DFT results

ordered Ga0.5Al0.5As0.75Sb0.25 (space group R3m)
functional: HSE06 hybrid DFT
theoretical electronic band gap: 0.72 eV

CaHfO3 (space group R-3)
functional: SOGGA11
mean atomic volume: 14.1 Å^3/atom